Crystal, Symmetry, Case, Functional, Remark, Result
KCuZrSe3, Cmcm, "As substituting for Se (3-fold site), 1 in 18", SOGGA, doubtful: it includes the strain energy of another functional's geometry, substitution energy 1.75 eV
(101)-oriented Sn3Y5 surface, "I4/mcm, no. 140", 5.4-Å-thick slab, DFT (LDA), -, electronic density of states near the Fermi level (within about 0.2 eV) 1.175 states/eV per atom
(100)-oriented FSe2SrY surface, "P4/nmm, no. 129", 8.1-Å-thick slab, HSE03, -, calculated smallest valence-to-conduction band gap at the same k-point 1.428 eV
V2Sn, I4/mmm, "(100) surface, 4.8 Å film", mBEEF, doubtful: it includes the strain energy of another functional's geometry, surface energy 2.06 J m-2
(010)-oriented FeNbP surface, "Pnma, no. 62", 5.3-Å-thick slab, DFT (PBEsol), -, electronic density of states near the Fermi level (within about 0.2 eV) 1.000 states/eV per atom; spin polarisation in the vicinity of the Fermi level -3.90 %; maximum spin magnetic moment on a single atom 1.130 μB
MgNiO7P2, "C2, no. 5", "As-on-O substitution (As_O) (site 1 of 4), 1/21 substitution", DFT (r2SCAN), -, substitution energy 7.37 eV
ordered Sr0.5Ca1.5Si, "Pmc21, no. 26", -, DFT (PBEsol), -, electron effective mass 0.19 mₑ
Cu2F2H3KO8P2, "C2/m, no. 12", "neutral vacancy on the P sublattice (V_P), 36-atom cell, chemical potentials of the pure elements", SevenNet-l3i5 (machine-learned potential), -, formation energy 9.95 eV
Ba3Mn2O9W, "P-3m1, no. 164", "Mg-on-Mn substitution (Mg_Mn), 1/4 substitution", DFT (r2SCAN), -, length of lattice vector a 5.679 angstrom; unit cell dimension c 6.992 angstrom; mean dopant–neighbour distance over the 6 closest atoms 2.127 angstrom; relative variation of the volume per atom -0.433 %
(101)-oriented Al5Ir4Ta surface, "P4/mmm, no. 123", 8.7-Å-thick slab, DFT (LDA), doubtful: it includes the strain energy of another functional's geometry, surface energy 2.92 J m-2
Al12Co7, "P-1, no. 2", "Ga-on-Al substitution (Ga_Al) (site 4 of 6), 1/24 substitution", hybrid DFT (HSE06), doubtful: it includes the strain energy of another functional's geometry, substitution energy 0.31 eV
(100)-oriented N4VW3 surface, "Imm2, no. 44", 7.1-Å-thick slab, hybrid DFT (HSE06), doubtful: it includes the strain energy of another functional's geometry, surface energy 2.23 J m-2
InZnZr2, -, "thin film exposing the (100) face, approximately 11 Å in thickness, {110}-oriented in the parent tetragonal frame, tin in place of the outermost indium", DFT (PBEsol), -, electronic density of states near the Fermi level (within about 0.2 eV) 0.912 states/eV per atom
N4Nb3V, "P3m1, no. 156", -, DFT (PBEsol), -, mean atomic volume 12.2 Å^3/atom
(100)-oriented BiF3 surface, "Pnma, no. 62", 13.0-Å-thick slab, vdW-DF3-opt1, -, valence band maximum below the vacuum level 7.66 eV
Al3MgRu2, "P4/mmm, no. 123", -, DFT (LDA), -, electronic density of states near the Fermi level (within about 0.2 eV) 0.218 states/eV per atom